r2SCAN+rVV10 run on hydroxylated (0001) surface of α-Al2O3 at a bridging OH coverage of 15.3 nm⁻², band of the antisymmetric Al-C stretch of CH3 bonded to Al (mixed with the rock of CH3 bonded to Al; the higher in wavenumber of 2 such; 2 modes per cell) at the reacting site after the step O-SiMe3* + Al2Me6 → O-Al2Me5* + SiMe4 (earlier: SiMe3(NMe2) binds at O-H and loses NMe2 as HNMe2), 1.4 nm² cell (remark: the product may have lower forms) finished: mean length of the stretching bonds = 1.969 Å, Cartesian force constant between the bond's two atoms (along the bond) = 11.5 eV/Å², share of the named motion in the band = 33 %
r2SCAN on r2SCAN+rVV10 geometries run on trimethylsilylated α-cristobalite SiO2(101) (2.4 OSiMe3/nm², 2.4 OH/nm²), O atom (in Cl2OS; bonded to S, and to Si of the surface) of reacted SOCl2 (turned into CH3Cl2OS (with CH3 from the slab, on Si)), coverage 0.61 per nm² (remark: one of several forms of this termination; other products may be lower) finished: Bader charge of O (ground state) = -1.38 e, Bader charge of O (with the core hole, counting its charge) = -0.82 e, adsorbate's gain of Bader electrons with the core hole (which overstates the charge transfer) = 0.27
HSE06 run on wurtzite gallium mononitride [P63mc], Fe–S defect pair (Fe_Ga–S_N), charge 0, spin 2, about Cs symmetry, nucleus: N with 4 Ga at 1.96 to 1.97 Å, 2.8 Å from the atom with the most spin finished: isotropic ¹⁴N hyperfine coupling a = 3.12 MHz, axial ¹⁴N hyperfine coupling b (A∥ = a + 2b) = 0.44 MHz, quadrupole coupling eQVzz/h of ¹⁴N = 0.15 MHz, field-gradient asymmetry η = 0.67, net spin on the atom (in its Voronoi cell) = 0.026 electrons, net s spin on the atom (in its PAW sphere) = 0.004 electrons
r2SCAN ΔSCF on r2SCAN+rVV10 geometries run on (-111)-oriented monoclinic HfO2 after surface hydroxylation (2.3 × 10¹⁴ terminal and 2.3 × 10¹⁴ bridging OH groups/cm²), W atom (in Cl4W; bonded to 4 Cl, and to 2 O of the surface) of the adsorbed product of the step O-H* + WCl5 → O-WCl4* + HCl, coverage 0.76 per nm² (remark: not checked against measurements; the product may have lower forms; about the mean of a spin-split line; less sure for a transition metal in a compound) finished: core-level W 4f7/2 binding-energy shift (relative to W bonded to 6 F in gaseous WF6) = -6.26 eV, initial-state part of the W 4f7/2 shift (relative to W bonded to 6 F in gaseous WF6) = -4.12 eV, final-state (screening) part of the W 4f7/2 shift (relative to W bonded to 6 F in gaseous WF6) = -2.14 eV
RPBE//rev-vdW-DF2 run on the reaction Co(tmeda)Cl2* → Co(CH3N(CH3)CH2CHN(CH3)CH3)Cl2* + H* on Co/Si-terminated CoSi2(110), tmeda: tetramethylethylenediamine (remark: a much lower path may exist; further bonds break past the saddle) finished: activation barrier from the adsorbed reactant = 0.77 eV, energy of the transition state relative to the gas-phase reactant = 0.71 eV
LAK on r2SCAN geometries run on amorphous gallium-zinc oxide (2:1 Ga:Zn), O atom (bonded to 3 Ga; 2.93 Å from the defect) at an O vacancy (charge 0; the missing O was bonded to 3 Ga; nearest metals Ga at 1.4 Å, Ga at 1.5 Å, Ga at 2.8 Å, Ga at 3.4 Å and Ga at 3.6 Å) (remark: such values missed their lab check; a learned potential made the glass; includes a lasting rearrangement of the glass) finished: quadrupole coupling C_Q of ¹⁷O = 5.22 MHz
LDA run on bilayer of SnSSe (Se-Sn-S from the bottom) on SnSSe (S-Sn-Se from the bottom) in AbC AcB stacking, sites lettered from the bottom, anions in capitals (remark: not checked against measurements) finished: valence band maximum relative to the vacuum above = -6.330 eV, conduction band minimum relative to the vacuum above = -5.678 eV
DD-PBE0 on HSE06 geometries run on monoclinic gallia, S–Zn defect pair (S_O–Zn_Ga), charge 0, spin 1/2, on the Ga site with 4 O at a mean 1.84 Å and the O site with 3 Ga at a mean 1.91 Å, about Cs symmetry, nucleus: Ga with 4 O at 1.83 to 1.88 Å, 3.21 Å from the atom with the most spin, mean of 2 alike (remark: this charge is never the stable one; the isotropic part lacks core polarization) finished: isotropic ⁶⁹Ga hyperfine coupling a = -13.2 MHz, axial ⁶⁹Ga hyperfine coupling b (A∥ = a + 2b) = 0.33 MHz
r2SCAN on HSE06 geometries run on cubic diamond (carbon), O–O defect pair (O_C–O_C), charge -1, spin 1/2, about Cs symmetry, nucleus: C with 4 C at 1.53 to 1.55 Å, 2.35 Å from the atom with the most spin (remark: in a test radical the isotropic part was over 25% off the all-electron value) finished: isotropic ¹³C hyperfine coupling a = 30.4 MHz, axial ¹³C hyperfine coupling b (A∥ = a + 2b) = 2.76 MHz
PBEsol with a finer k-mesh on r2SCAN+rVV10 geometries run on a shorted capacitor of polar (Pca21) Hf0.5Zr0.5O2 (001) between N-ended TiN(111) electrodes, 10 cation planes thick, ordered alloy, rock-salt TiN strained to fit the film, abrupt single-domain model, polarization counted from cubic fluorite (remark: the same calculation in r2SCAN+rVV10 missed its lab check; an electrode reconstructed; includes any change in the interface's bonding) finished: change in the electron barrier on polarization switching (pointing away from the electrode minus toward it) = -1.54 eV
r2SCAN+rVV10//rev-vdW-DF2 run on O adatom on Mo(321) precovered with 1.2 C6H6 per nm², 1.67 nm² cell (remark: the same calculation in rev-vdW-DF2 missed its lab check on clean surfaces; the clean surface's cell may differ in width) finished: change in adsorption energy from the clean surface (positive if weaker) = -0.13 eV
r²SCAN run on anatase titanium(IV) oxide, Zn substituting for Ti, net spin 2 μB at charge +2 and 1 μB at charge +1 (remark: the same atoms are lower as another defect; one charge would lose its carrier to a band) finished: mass-weighted displacement ΔQ between the charge states (+2/+1) = 1.88 amu^½ Å, largest displacement of an atom between the charge states (+2/+1) = 0.13 Å
HSE06 on r2SCAN geometries run on amorphous In-Zn oxide (In:Zn = 2:1), O atom (bonded to 2 In and 2 Zn; 2.89 Å from the defect) at interstitial H (charge -1; as a hydroxyl; nearest metals Zn at 2.1 Å, Zn at 2.4 Å, In at 2.7 Å, In at 2.8 Å and In at 2.9 Å) (remark: such values missed their lab check; a learned potential made the glass; it may ionize in a larger cell; metals trap two of the electrons, and in HSE06 such forms are almost never as stable as charge +1) finished: quadrupole coupling C_Q of ¹⁷O = -1.86 MHz
r2SCAN+rVV10 run on bare Ir(111), band of the antisymmetric C-H stretch of CH2 bonded to C and Zn (mixed with the antisymmetric C-H stretch of CH3 bonded to C; one mode per cell) at the reacting site after the step ZnEt2 → ZnEt* + Et*, 1.0 nm² cell (remark: such values missed their lab check in r2SCAN+rVV10; noisy force constants; the product may have lower forms) finished: harmonic wavenumber = 3078 cm-1, anharmonic wavenumber (Morse estimate) = 2946 cm-1, harmonic wavenumber with D in place of H = 2279 cm-1
GGA-PBEsol run on Ni [Fm-3m], free-standing 3 nm thick (111) film, 15 atomic layers finished: largest atomic magnetic moment = 0.66 μB, lowest atomic magnetic moment (negative if opposed to the largest) = 0.61 μB, net sum of the atomic magnetic moments (per 15-atom cell) = 9.40 μB
harmonic transition-state theory on rev-vdW-DF2 run on the reaction SiH4* → SiH3* + H* on Rh(111) precovered with 1.3 hfac per nm², 1.57 nm² cell, hfac: hexafluoroacetylacetonate (remark: this method missed its lab check on clean surfaces' barriers; an adsorbed state may be short-lived; only a state on top of the layer, and a chemisorbed one may have been missed; it may split as it lands; no saddle, as the path falls straight to the products; further bonds break past the saddle) finished: log10 of the forward rate constant in s⁻¹ (200 °C) = 12.8, log10 of the forward rate constant in s⁻¹ (300 °C) = 12.8, log10 of the forward rate constant in s⁻¹ (400 °C) = 12.8
transition-state theory on PBEsol run on Pt_1 on Ru(10-10) (remark: the same calculation in r2SCAN+rVV10 missed its lab check on barriers) finished: rate per path of hopping in the easiest direction (25 °C) = 240000 s⁻¹, rate per path of hopping in the easiest direction (100 °C) = 7.6e+06 s⁻¹, rate per path of hopping in the easiest direction (250 °C) = 4e+08 s⁻¹, rate per path of hopping in the easiest direction (400 °C) = 3.6e+09 s⁻¹
PBEsol at r2SCAN's lattice run on zinc-blende GaAs [F-43m], N on As's site next to a vacancy of Ga, charge -1, C3v symmetry, local vibrational mode: the highest of 2, 2-fold degenerate (remark: the ground state's spin is unsure; the cell may be too small) finished: harmonic wavenumber (64-site cell, one k-point) = 602 cm-1
PBEsol on r2SCAN geometries run on VN [P-6m2], Ni migration by the vacancy mechanism, on N's site, paired with a vacancy of N, rich limits set by the pure elements or spontaneous vacancies, ignoring other compounds (remark: the same calculation in r2SCAN missed its lab check; a lower path may be missing; diffusion in real samples may be far faster) finished: activation energy of diffusion with equilibrium vacancies (V-rich) = 3.41 eV, activation energy of diffusion with equilibrium vacancies (N-rich) = 6.16 eV
HSE06 on r2SCAN geometries run on In-Ga-Zn oxide (amorphous, 2:1:2 metal atomic ratio), H atom (neighbours Ga at 1.61 Å (which has 3 O), Zn at 1.86 Å (3 O); nearest O at 2.65 and 2.72 Å) at an O vacancy holding one H (charge 0; as H on metal; the missing O was bonded to 2 Ga and 1 Zn; nearest metals Ga at 1.7 Å, Zn at 1.9 Å, Ga at 2.3 Å, Zn at 3.0 Å and In at 3.4 Å) (remark: not checked against measurements; a learned potential made the glass; it may ionize in a larger cell; this form is never the stable one in HSE06) finished: isotropic ¹H hyperfine coupling = 71 MHz, principal ¹H hyperfine value (smallest in size) = 65.2 MHz, principal ¹H hyperfine value (middle in size) = 66.8 MHz, principal ¹H hyperfine value (largest in size) = 81.0 MHz
HSE06-D3//r2SCAN+rVV10 run on ZrCp(NMe2)3 adsorbed on a free monolayer of MoS2, with one top S in 16 missing, coverage 0.72 per nm², intact (remark: not checked against measurements; the gap nearly closes, so it's sensitive to the cell and method) finished: adsorption energy (negative if bound) = -1.20 eV
r2SCAN+rVV10//rev-vdW-DF2 run on the reaction AlCl3* → AlCl2* + Cl* on Al/Sc-terminated Al3Sc(111) precovered with 5.2 I per nm², 1.16 nm² cell (remark: the same calculation in rev-vdW-DF2 missed its lab check on clean surfaces' barriers; the saddle has no imaginary mode on a rigid slab; the layer rearranges into a higher form than its reference, and a lower one may exist) finished: activation barrier from the adsorbed reactant = 0.40 eV
r2SCAN ΔSCF on r2SCAN+rVV10 geometries run on bare C54-TiSi2(001), surface Ti atom (bonded to 8 Si, and to Cl and Mo of the adsorbate; level with the adsorbate-free surface's top heavy atom; one of 2 alike) beside reacted MoCl5 (split into Cl3Mo (on Si and Ti) and 2 × Cl (on Ti)), coverage 0.64 per nm² (remark: its lab check passed, but had no case like this; the thin slab distorts; the surface is metastable, as it has a lower form; may be in another magnetic state; other products may be lower; may include a change of magnetic state) finished: core-level Ti 2p3/2 binding-energy shift (relative to the substrate's own line) = 0.22 eV, final-state (screening) part of the Ti 2p3/2 shift (relative to the substrate's own line) = -0.76 eV
binary-encounter-Bethe (BEB) theory on G0W0 levels//ωB97X-D3(BJ) run on gaseous SnCl(NMe2), name: chloro(dimethylamido)tin (remark: not checked against measurements) finished: total electron-impact ionization cross section at 70 eV = 16.5 Å², total electron-impact ionization cross section at 100 eV = 15.6 Å², total electron-impact ionization cross section at 200 eV = 12.0 Å², total electron-impact ionization cross section at 500 eV = 6.81 Å², total electron-impact ionization cross section at 1000 eV = 4.08 Å²
DD-PBE0 on HSE06 geometries run on hafnium zirconate [Pc], W–O defect pair (W_Hf–O_i), polar orthorhombic phase, Hf and Zr in alternate (001) planes, charge -1, spin 1/2, about C1 symmetry, nucleus: O with 1 W at 2.10 Å, 2 Zr at 2.22 to 2.38 Å and 1 Hf at 2.31 Å, 2.1 Å from the atom with the most spin (remark: the sign means little, as η is near 1) finished: quadrupole coupling eQVzz/h of ¹⁷O = 1.60 MHz
DD-r2SCAN run on wurtzite aluminium nitride, Re substituting for Al, net spin 5 μB at charge -1 and 4 μB at charge -2, in a metastable form at charge -2 (remark: the carrier changes its orbital on the way; from an extrapolated curve; such barriers missed their lab check, and real ones can be far lower) finished: classical capture barrier from the configuration-coordinate curves (electron capture at charge -1) = 0.00 eV
rev-vdW-DF2 run on Si3H8* → SiH3SiHSiH3* + H* on Ru/Si-terminated CsCl-type RuSi(110) with 7.2 Cl/nm² preadsorbed, 0.97 nm² cell (remark: this method missed its lab check on clean surfaces' barriers; the surface itself rearranges; the layer rearranges into a higher form than its reference, and a lower one may exist; it may split as it lands; the barrier may be too high, as the path starts above the reactants' lowest state) finished: activation barrier from the adsorbed reactant = 0.96 eV
r2SCAN + harmonic transition-state theory run on iridium monosilicide [Pnma], I interstitial migration, at rest I takes a site of Si and pushes that atom out, in the fastest direction, along [001] (remark: not checked against measurements; the lowest interstitial has a host atom off its site, which may take a high barrier to reach; the small cell strains the interstitial, raising its energy; the small cell strains the saddle, raising its energy; one saddle of the network is mostly a move of host atoms, with an assumed prefactor; a lower path may have been missed; most of the impurity would be trapped at vacancies, so a measured diffusivity would be lower; reaching this path from the most stable site may cost more) finished: log10 of the diffusivity in m²/s (100 °C) = -47.4, log10 of the diffusivity in m²/s (400 °C) = -29.4, log10 of the diffusivity in m²/s (800 °C) = -21.1, activation energy of diffusion (Arrhenius slope at 400 °C) = 2.98 eV, log10 of the diffusion prefactor D0 in m²/s (400 °C) = -7.0
LAK on r2SCAN geometries run on InGaZnO4 in the amorphous phase, Zn atom (bonded to 4 O; 3.24 Å from the defect) at an O vacancy with one H 3.4 Å away (charge -1; as H on metal; the missing O was bonded to 3 In and 1 Ga; the metals nearest to the vacant site are Ga at 1.5 Å, Zn at 1.9 Å, Ga at 2.2 Å, Zn at 3.2 Å and Ga at 3.3 Å) (remark: such values missed their lab check; a learned potential made the glass; metals trap two of the electrons, and in HSE06 such forms are almost never as stable as charge +1) finished: quadrupole coupling C_Q of ⁶⁷Zn = 31.2 MHz
r2SCAN on HSE06 geometries run on beta-carborundum, B–vacancy defect pair (B_C–V_C), 3C polytype, charge 0, spin 1/2, about Cs symmetry, nucleus: Si with 3 C at 1.87 to 1.92 Å, with the most spin finished: net spin on the atom (in its Voronoi cell) = 0.178 electrons
r2SCAN with half a core hole run on amorphous In-Ga-Zn oxide (In:Ga:Zn = 2:1:3), O atom (neighbours Zn at 1.90 Å (which has 4 O), Ga at 1.92 Å (4 O), Zn at 1.96 Å (4 O), In at 2.27 Å (6 O); 2.8 Å from the defect) at an O vacancy (charge +2; the missing O was bonded to 2 In and 1 Zn; nearest metals Zn at 2.4 Å, Zn at 2.6 Å, In at 2.7 Å, In at 3.0 Å and In at 3.1 Å), 1 eV broadening, energy scale calibrated to ZnO's measured peak (remark: such values missed their lab check; a learned potential made the glass) finished: onset of the O K-edge absorption (where the cross-section reaches 0.25 Mb) = 532.02 eV, centroid of the O K-edge absorption (over 528 to 548 eV) = 539.02 eV, peak energy of the O K-edge absorption (1st of 4 peaks) = 535.1 eV, peak energy of the O K-edge absorption (2nd of 4 peaks) = 537.2 eV, peak energy of the O K-edge absorption (3rd of 4 peaks) = 539.3 eV, peak energy of the O K-edge absorption (4th of 4 peaks) = 545.3 eV
r²SCAN run on Mn substituted at Al sites of the Al3Sc(111)/3C-SiC(111) coincidence interface, Si-terminated on the 3C-SiC side, one solute atom per 1.16 nm², matched at 4:13 surface cells, rotated by 13.9°, SiC strained by 4.1% and 4.1% (remark: not checked against measurements; an idealized interface, with no sites tried inside the SiC; the conductor would break within itself first) finished: free-surface segregation energy from a substitutional site in bulk Al3Sc (negative if bound) (solute on the Al3Sc fracture surface) = 0.26 eV